Simulation summary

r2SCAN on r2SCAN+rVV10 geometries run on amorphous SiO2 surface at a coverage of 4.1 Si-CH3 groups per nm², surface C atom (bonded to 3 H, and to O of the adsorbate; 1.2 Å below the adsorbate-free surface's top heavy atom) beside reacted atomic O (turned into CH3O (with CH3 from the slab, on Si)), at a coverage of 0.69/nm² (remark: one small patch, and a learned potential made the glass; other products may be lower) finished: ground-state Bader charge of C = 0.45 e, net Bader charge of the core-ionized carbon atom, core-hole charge included = -0.55 e